First-principles data

- Sn-O bond cleavage of the Sn(OH)₃-OGa(OH)₂(H₂O) cluster for an oxide of In, Ga, Zn or Sn such as IGZO or ITO, by HCl in aqueous solution, 3 additional explicit water molecules, 1 M preassociated etchant, incoming ligand binds to the metal first: r2SCAN-D4/SMD//B3LYP-D4 (remark: this method missed its lab check; includes the metal's uptake of water; the metal may hold too few waters; forms with a further bridge, which can be much lower, were left out) G(TS1) − G(separated reactants) for Sn–Cl formation at 25 °C -57.5 kJ mol⁻¹, Gibbs free energy of the intermediate (bond intact, new non-water ligand on the metal) relative to the separated reactants at 25 °C -120.6 kJ mol⁻¹, G_rel(TS2) at 25 °C (Sn–O bond rupture, isolated reactants = 0) -69.6 kJ mol⁻¹, relative free energy of the product complex (PC) at 25 °C, with the sum of the isolated reactants set to zero -101.6 kJ mol⁻¹